Compound; Space group; Case; Method; Remark; Result
Si; -; zinc on a lattice site next to interstitial copper (Zn_Si–Cu_i), most favourable atomic arrangement for each defect charge; HSE06; -; "change in formation energy at a hydrostatic volume change of -1.5% (charge -1, Fermi level at the valence band top) 70 meV; change in formation energy at a hydrostatic volume change of +1.5% (charge -1, Fermi level at the valence band top) -70 meV; change in formation energy at -2% biaxial strain in the (001) plane in the most favourable orientation (charge -1, Fermi level at the valence band top) 10 meV; change in formation energy at +2% biaxial strain in the (001) plane in the most favourable orientation (charge -1, Fermi level at the valence band top) -302 meV; change in formation energy at -1% strain under uniaxial stress along [110] in the most favourable orientation (charge -1, Fermi level at the valence band top) -59 meV; change in formation energy at +1% strain under uniaxial stress along [110] in the most favourable orientation (charge -1, Fermi level at the valence band top) -79 meV"
polar orthorhombic (Pca21) ZrO2 with Cd on 3.12% of the cation sites and compensating vacancies on 1.56% of the O sites; -; stress-free, one quasi-random Zr31CdO63 cell, single domain, axis 1 the long one and 3 along the polarization as counted from fluorite; PBEsol; not checked against measurements; "piezoelectric constant e33 -1.36 C/m²; piezoelectric constant e31 -1.32 C/m²; piezoelectric constant e32 -1.73 C/m²; piezoelectric constant e15 -0.19 C/m²; piezoelectric constant e24 0.72 C/m²"
InP; F-43m; B_In at the ISF on the (111) plane, q = 0; r²SCAN (VASP); not checked against measurements; "segregation energy (on the site nearest the fault plane, negative if bound) 0.040 eV; segregation energy (on the lowest site near the fault, negative if bound) -0.015 eV"
krypton–platinum neutral-atom pair in isolation; -; b = 0 trajectory on the lowest electronic state found, as a function of relative translational energy; scalar-relativistic Hartree-Fock; not checked against measurements; "distance of closest approach (at 300 eV) 0.948 Å; distance of closest approach (at 1000 eV) 0.702 Å; distance of closest approach (at 3000 eV) 0.515 Å"